DFT results

H-terminated Ge(111) (one H per surface Ge atom), etch step (*Ge)SiF3 + HCl(g) → *GeH + SiClF3(g) (HCl breaking the last Si-Ge back bond), 1.25 nm² surface cell; r2SCAN+rVV10; zero-point correction to the activation barrier (from the adsorbed state): -0.05 eV; zero-point correction to the transition-state energy (relative to the separated reactants): -0.02 eV; zero-point correction to the adsorption energy before reaction: 0.03 eV; zero-point correction to the reaction energy (from the separated reactants to the separated products): 0.05 eV
Si(100)-(2×1):H with one H per dimer atom, etch step (*Si)2(*SiH)Si• + BCl3(g) → (*Si)2(*SiH)SiCl + BCl2(g) (the dangling bond taking Cl from BCl3), 1.18 nm² surface cell; r2SCAN+rVV10; zero-point correction to the activation barrier (from the adsorbed state): -0.03 eV; zero-point correction to the transition-state energy (relative to the separated reactants): -0.03 eV; zero-point correction to the adsorption energy before reaction: 0 eV; zero-point correction to the reaction energy (from the separated reactants to the separated products): -0.04 eV
α-Al2O3(0001) bearing 15.3 bridging OH per nm² (hydroxylated), reaction O-H* + AsCl3 → O-AsCl2* + HCl (first ligand exchange), 1.37 nm² supercell; r2SCAN+rVV10; zero-point correction to the activation barrier (from the adsorbed state): -0.03 eV; zero-point correction to the transition-state energy (relative to the separated reactants): -0.02 eV; zero-point correction to the adsorption energy before reaction: 0.01 eV; zero-point correction to the reaction energy (from the separated reactants to the separated products): -0.13 eV
a-SiO2 surface at a coverage of 4.1 F nm⁻², etch step (*O)3SiF + CH3F(g) → (*O)2SiF2 + *OCH3 (CH3F breaking the Si-O back bond), at the Si atom initially bonded to one F (1.56 Å) and three O (1.61, 1.62, 1.64 Å), 1.61 Å bond cleaved, 1.45 nm² surface cell; r2SCAN+rVV10 (remark: one patch of a glass that a learned potential made; one site of one small amorphous model; other bonds change too; the surface is metastable, as it has a lower form); zero-point correction to the activation barrier (from the adsorbed state): -0.05 eV; zero-point correction to the transition-state energy (relative to the separated reactants): -0.02 eV; zero-point correction to the reaction energy (from the separated reactants to the product): 0.07 eV
β-Si3N4(0001) slab with 6.0 NH2 and 6.0 NH surface sites per nm², reaction N-Zr(C5H5)(NMe2)2* + N2H4 → N-Zr(C5H5)(NMe2)(NHNH2)* + HNMe2 (co-reactant's ligand exchange; following N-H* + ZrCp(NMe2)3 → N-Zr(C5H5)(NMe2)2* + HNMe2; the grafted Zr is bonded to one NH of the surface), 1.50 nm² supercell; r2SCAN+rVV10; zero-point correction to the activation barrier (from the adsorbed state): -0.12 eV; zero-point correction to the transition-state energy (relative to the separated reactants): -0.06 eV; zero-point correction to the adsorption energy before reaction: 0.05 eV; zero-point correction to the reaction energy (from the separated reactants to the separated products): -0.01 eV
InAs (110) surface, otherwise clean, reaction CH3* → CH2* + H* (decomposition of an adsorbed fragment; the group's H moves to a surface As atom that is bonded to its site, and its C atom bonds to a surface In atom that is two bonds from its site) at two bonded surface atoms (In-CH3 and As-H), 1.57 nm² surface cell; r2SCAN+rVV10; zero-point correction to the activation barrier: -0.19 eV; zero-point correction to the reaction energy: -0.10 eV
ScF3(100) at its sixfold site, ligand transfer F* + AlCl(CH3)2 → CH3* + AlFCl(CH3), which hands CH3 to a top Sc atom (originally bonded to 6 F), 1.62 nm² cell; r2SCAN+rVV10; zero-point correction to the activation barrier (from the start of the path): -0.03 eV; zero-point correction to the transition-state energy (relative to the separated reactants): 0.07 eV; zero-point correction to the adsorption energy before reaction: 0.08 eV; zero-point correction to the reaction energy (from the separated reactants to the separated products): -0.03 eV
clean GaN(10-10), reaction N2H4(g) → NH2* + NH2* (dissociative adsorption; NH2 goes to the Ga atom and NH2 to the N atom) at two bonded surface atoms (bare Ga and bare N), 1.32 nm² cell; r2SCAN+rVV10 (remark: its electronic state is in doubt); zero-point correction to the activation barrier (from the adsorbed state): -0.23 eV; zero-point correction to the transition-state energy (relative to the separated reactants): -0.15 eV
adsorbate-free AlN(11-20), reaction C3H8(g) → CH(CH3)2* + H* (dissociative adsorption; CH(CH3)2 goes to the Al atom and H to the N atom) at two bonded surface atoms (bare Al and bare N), 1.07 nm² supercell; r2SCAN+rVV10; zero-point correction to the activation barrier (from the adsorbed state): -0.13 eV; zero-point correction to the transition-state energy (relative to the separated reactants): -0.10 eV; zero-point correction to the adsorption energy before reaction: 0.02 eV; zero-point correction to the reaction energy (from the separated reactants to the product): -0.02 eV
Co(0001) surface, no adsorbates or surface termination groups, reaction BCl3 → BCl2* + Cl* (dissociative adsorption), 0.84 nm² surface cell; r2SCAN+rVV10; zero-point correction to the activation barrier (from the adsorbed state): -0.01 eV; zero-point correction to the transition-state energy (relative to the separated reactants): -0.03 eV; zero-point correction to the adsorption energy before reaction: -0.02 eV; zero-point correction to the reaction energy (from the separated reactants to the product): -0.02 eV